DFT results

| Formula | Symmetry | Functional | Result |
|---|---|---|---|
| AgCu3S3 | R-3 | r2SCAN | cell volume per atom 17.1 Å3/atom |
| LaCeO2S | P3m1 | HSE06 | calculated min. direct gap 2.75 eV |
| Sc3Pd2Ag4 | C2/c | r2SCAN | partial DOS of Sc 3d states at E_F per eV and Sc atom 0.90; partial DOS of Pd 4d states at E_F per eV and Pd atom 0.12; partial DOS of Ag 4d states at E_F per eV and Ag atom 0.050 |
| FrSb | P212121 | r2SCAN+rVV10 | occupation n_5s per Sb atom 1.8; DOS-weighted average of E − E_VBM over occupied Sb 5s states -8.69 eV; occupation n_5p per Sb atom 3.8; DOS-weighted average of E − E_VBM over occupied Sb 5p states -1.79 eV |